The C_Si–F_C pair in 4H-silicon carbide (4H polytype, charge 0, spin 1/2, on the hexagonal site of Si and the quasi-cubic site of C, about Cs symmetry, nucleus: Si with 4 C at 1.88 to 1.90 Å, 2.64 Å from the atom with the most spin, mean of 2 alike) was studied in DFT-HSE06 (remark: the isotropic part lacks core polarization), where its smallest-magnitude principal value of the ²⁹Si hyperfine tensor equals -56.2 MHz, its ²⁹Si principal hyperfine coupling constant (intermediate in magnitude) equals -58.0 MHz and its largest-magnitude principal component of A(²⁹Si) equals -67.2 MHz.